Crystal	Symmetry	Case	Functional	Valence band maximum below the vacuum level [eV]
orthorhombic Cs$_{4}$Zn$_{3}$F$_{10}$	Cmce, #64	(001) surface plane, terminated by a half layer of F, with Zn beneath, from the bulk band edges	HSE06	8.6
full-Heusler Ru$_{2}$TiSi	-	(100) surface plane, terminated by a half layer of Ru, with TiSi beneath, from the bulk band edges	HSE06	3.1
hexagonal Sn$_{6}$SiO$_{8}$	P6$_{3}$mc, #186	(11$\bar{2}$0) surface plane, terminated by 2 Sn, with O beneath, from the bulk band edges	r2SCAN	5.5
GaAl2As3	Cc	(010) surface, ending in GaAlAs2 over Al2As2, from the bulk band edges	r2SCAN	5.5
C12H12Cl4Cu2N6	C2/c	(110) surface, ending in H over H (out of CH2), N, H, CH (out of CH2), C and 2 C, from the bulk band edges	r²SCAN+rVV10	5.4
monoclinic TlH$_{2}$PO$_{4}$ (thallium dihydrogen phosphate)	P2$_{1}$/c, #14	(100) surface plane, terminated by a half layer of H, with O beneath, from the bulk band edges	r2SCAN	6.7
tetragonal Be$_{2}$SnSiAs$_{4}$	I$\bar{4}$, #82	(001) surface plane, terminated by a half layer of BeSn, with 2 As beneath, from the bulk band edges	HSE06	4.9
LaPS	Pnma	(100) surface, ending in P over LaS, from the bulk band edges	HSE06	4.2